First-principles data

Crystal; Symmetry; Theory; Remark; Bulk modulus B_0 [GPa]; measured
MgScGaO4; R3m, No. 160; SevenNet-0 (machine-learned potential); -; 149; -
VW2N3; Amm2; PET-OMat-S (machine-learned potential); -; 361; -
Si3GeN4O2; P1, No. 1; GGA-PBEsol; -; 112; -
W2MoSi6; C222, No. 21; PET-OMAD-S (machine-learned potential); -; 211; -
Cd2SiGeAs4; I-4, No. 82; GGA-PBEsol; -; 64; -
BaSrIn2O5; Cm, No. 8; SevenNet-0 (machine-learned potential); -; 96; -
Fe7Co5Pt2; Cmmm, No. 65; EAM (force field); doubtful: it relaxed to a cell whose proportions differ from the given one's by over 8%; 213; -
FePd2Pt; Fmmm, No. 69; EAM (force field); -; 228; -
Ti4Co4SbAs3; P-43m, No. 215; MACE-MPA-0+D3(BJ) (machine-learned potential); -; 194; -
Sc3In3Ga2BAl3N12; P3; GGA-PBEsol; -; 168; -
Bi3AsSe6; Cm; MACE-MPA-0+D3(BJ) (machine-learned potential); -; 35; -
Lu2Sc3N5; Immm, No. 71; PET-OMAD-S+D3(BJ) (machine-learned potential); -; 201; -
Al3InO6; R3, No. 146; GGA-PBE; -; 200; -
ScLaBiAlO6; R3; MACE-MPA-0+D3(BJ) (machine-learned potential); -; 145; -
Sc2InGa2N5; Cm, No. 8; PET-OMAD-S+D3(BJ) (machine-learned potential); -; 196; -
Al4AsP3; P-43m; MACE-MPA-0+D3(BJ) (machine-learned potential); -; 100; -
Hf2Zr3N5; R-3m, No. 166; PET-MAD-S 1.6 (machine-learned potential); -; 212; -
LaLuO3; Imma, No. 74; SevenNet-0 (machine-learned potential); -; 134; -
Si7C; P-43m, No. 215; WC; -; 107; -
V4Co2Ni2SiGe3; Fmm2, No. 42; SevenNet-l3i5 (machine-learned potential); -; 211; -
W2Se3Te; C2/m, No. 12; PET-MAD-S 1.6+D3(BJ) (machine-learned potential); -; 42; -
Y2Ni2SiTe; R3m, No. 160; LDA; -; 105; -
chalcopyrite CdGeAs2; -; GGA-PBEsol; -; 62; bulk modulus 69.7 GPa
Cd3HgTe4; P-43m, No. 215; GGA-PBEsol; -; 42; -
BaSrCuWO6; I-4, No. 82; SevenNet-0 (machine-learned potential); -; 112; -
GdCoNi4; Cmmm, No. 65; PET-OMat-S (machine-learned potential); -; 140; -
spinel CdIn2O4; Fd-3m, No. 227; GGA-PBEsol; -; 136; -
ScInN2; P4/mmm, No. 123; PET-OMAD-S (machine-learned potential); -; 182; -
Cd2Zn2Sn3GeO12; R3; MACE-MPA-0 (machine-learned potential); -; 114; -
Cd2ZrTiO6; R3, No. 146; GGA-PBEsol; -; 147; -
PtAu; P4/mmm, No. 123; PW91; -; 188; -
In4Ga3BAl2Sb10; C2, No. 5; PET-OMat-S (machine-learned potential); -; 44; -